Computed values

Formula  Space group  System  Theory  Remark  Highest-frequency Γ mode without LO–TO splitting [cm-1]
sodium lutetium fluoride Na3LuF6  R3, no. 146  -  r²SCAN  without LO-TO splitting  476
intermetallic Cu4Zn3Al  I4/mmm, no. 139  -  HSE06  without LO-TO splitting  276
gold bismuth fluoride AuBiF4  I4_1/amd, no. 141  -  SevenNet-l3i5 (machine-learned potential)  without LO-TO splitting  382
TiPtCu  P-6m2  -  PET-OMAD-S (machine-learned potential)  without LO-TO splitting  248
ordered InP0.5Sb0.5  R3m, no. 160  -  MACE-MPA-0 (machine-learned potential)  without LO-TO splitting  277
Ti5HfC3N3  P4mm, no. 99  -  GGA-PBEsol  without LO-TO splitting  678
ordered Zr0.25Ti0.75Sb0.5P0.5  P3m1, no. 156  -  r²SCAN  without LO-TO splitting  390
intermetallic Pd5Sn  C2/m, no. 12  ε_biax = -3% in the (010) plane  PET-OMat-S (machine-learned potential)  without LO-TO splitting  215